Computed values

- Ru(0001) with a quarter monolayer of atomic oxygen adsorbed at hcp hollows in a (2×2) arrangement, C atom (bonded to 3 C and Ru; one of 2 alike) of intact adsorbed tricarbonyl(2,3-dimethylbutadiene)ruthenium, surface coverage 0.99 nm⁻²: r2SCAN on r2SCAN+rVV10 geometries (remark: at best metastable, as a reacted form is lower) ground-state q_Bader(C) -0.10 e, atoms-in-molecules (AIM) charge on C with the core vacancy present and its charge counted -1.20 e, number of electrons gained by the adsorbate on core-hole formation from Bader analysis, which overestimates the charge transfer 0.83
- bare Cu(100) substrate, ordered monolayer of the thiol C2H6S (R-SH → RS* + ½ H2, R = ethyl), molecular coverage 3.94 nm⁻², 1 per periodic cell: BEEF-vdW on rev-vdW-DF2 geometries (remark: not checked against measurements) work function of the surface without the monolayer 4.73 eV
- polar Pca2₁ phase of HfO2 with 6.25 cat.% B and compensating vacancies on 1.56% of O sites, cell and ions relaxed to zero stress, single Hf30B2O63 SQS cell, single-domain state, 1 along the long axis, 3 along P measured from the fluorite phase: GGA-PBEsol (remark: not checked against measurements) piezoelectric modulus e33 -1.16 C m⁻², piezoelectric modulus e31 -1.38 C m⁻², piezoelectric modulus e32 -1.23 C m⁻², piezoelectric modulus e15 -0.12 C m⁻², piezoelectric modulus e24 0.52 C m⁻²
- vacuum-separated HfO2 (011) slab containing 8 cation layers and constructed from the monoclinic structure (space group P21/c), double-sided H2O adsorption, 3 per side per 37 Å² cell: one-shot HSE06 on r2SCAN+rVV10 orbitals and geometries (remark: the same calculation in r2SCAN+rVV10 missed its lab check) surface energy (mean of both faces, relative to the crystal and free H2O at 0 K) -0.14 J m⁻², adsorption energy per H2O relative to the bare film (negative if favorable) -1.356 eV
- gaseous SnH3Ph, name: trihydrido(phenyl)tin: r2SCAN-D4//ωB97X-D3(BJ) (remark: not checked against measurements) vertical ionization energy 8.95 eV, AIE 8.64 eV
- silicon-rich hydrogenated amorphous silicon nitride (SiN:H) with 13% H (modelled as Si52N56H16), reaction Si-H + H2O → Si-OH + H2 of one molecule with one Si-H bond, at one 1.48 Å bond picked as typical, with the attacked Si bonded to 1 H, 2 N and 1 Si, and the leaving H to 1 Si: PBE0-D3(BJ) on r2SCAN+rVV10 geometries (remark: not checked against measurements; the glass is a bond-switching model) insertion energy of the intact molecule from the gas phase to a site beside the bond in the empty glass -0.15 eV
- formation of CH3CH(CH3)O* and SiCl2* from SiCl2OCH(CH3)2* on (021)-oriented C49-TiSi2 with silicon termination (axis convention a < c < b): optB88-vdW//rev-vdW-DF2 (remark: not checked against measurements) ΔE_rxn (species adsorbed separately) -0.30 eV
- zinc-blende SiGe, fluorine in an interstitial position (F(i)), an ordered alloy, charge 0, spin 1/2, about Cs symmetry, nucleus: Ge with 4 Si at 2.38 to 2.41 Å, 3.26 Å from the atom with the most spin: PBEsol on HSE06 geometries (remark: this charge is never the stable one) N↑ − N↓ in the atom's Voronoi cell 0.016 electrons
- organosilicate glass (SiCOH) with 25% of the bridging O atoms replaced by CH2 (Si32C16O48H32 supercell), one N2 molecule, bottleneck ring of one model cell (8 Si, 2 C, 6 O), center-to-nearest-atom distance 1.65 Å in the undisturbed glass, minimum contact distance 2.45 Å (N···H): transition-state theory on r2SCAN+rVV10 (remark: not checked against measurements; the glass is a bond-switching model; uncertain by an order of magnitude or more; a real film may be far more permeable) log10 of that cell's dilute-gas permeability in mol/(m s Pa) at 25 °C -24.3, log10 of that cell's dilute-gas permeability in mol/(m s Pa) at 200 °C -20.7, log10 of that cell's dilute-gas permeability in mol/(m s Pa) at 400 °C -18.7
- non-crystalline Ga2O3, O atom (bonded to 3 Ga at 1.85 to 1.98 Å), quenched, defect-free, sample ID 2: HSE06 on r2SCAN geometries (remark: such values missed their lab check; a learned potential made the glass) ¹⁷O quadrupolar coupling constant C_Q 4.02 MHz
- Si-terminated PtSi(011) slab (axes b < a < c) carrying adsorbed Pt(CH3)2(CO)2: optB88-vdW//rev-vdW-DF2 (remark: the same calculation in rev-vdW-DF2 missed its lab check) Ead (negative = bound) -1.43 eV, ΔEf [Pt(s), CH4(g), H2O(g), H2(g) reference] 4.64 eV
- a-InGaZnO (In:Ga:Zn = 3:1:1), Zn atom (bonded to 3 O at 1.90 to 1.95 Å), quenched, defect-free, sample ID 1: r²SCAN (remark: such values missed their lab check; a learned potential made the glass) C_Q(⁶⁷Zn) 45.1 MHz, EFG asymmetry parameter η 0.38
- GaCl(NC4H8) + Cl⁺ + 2e⁻ channel in the electron ionization of gas-phase GaCl2(NC4H8), ligand: pyrrolidino: B2GP-PLYP-D3(BJ)//ωB97X-D3(BJ) (remark: not checked against measurements) 0 K thermochemical threshold energy 17.22 eV
- H-transfer step from adsorbed CNH to the Mo(111) surface, CNH* → CN* + H*: harmonic transition-state theory on r2SCAN+rVV10//rev-vdW-DF2 (remark: the same calculation in rev-vdW-DF2 missed its lab check on barriers) lg(k_fwd/s⁻¹) at 200 °C 5.2, lg(k_fwd/s⁻¹) at 300 °C 6.6, lg(k_fwd/s⁻¹) at 400 °C 7.6, lg(k_rev/s⁻¹) at 300 °C, site-normalised, unit coverages -1.1
- Cl⁻ formation from gaseous BCl2(NSi2H6) by electron-induced ion-pair dissociation, leaving BCl(NSi2H6)⁺: ωB97M-V//ωB97X-D3(BJ) (remark: not checked against measurements) 0 K thermochemical threshold energy 7.70 eV
- wurtzite Al0.75Sc0.25N with Zr on 6.25% of the cation sites and compensating vacancies on 2.08% of the cation sites, stress-free, one quasi-random Al32Sc12Zr3N48 cell: HSE06 on r2SCAN+rVV10 geometries (remark: this method missed its lab check) theoretical band gap Eg (counting any defect levels) 3.59 eV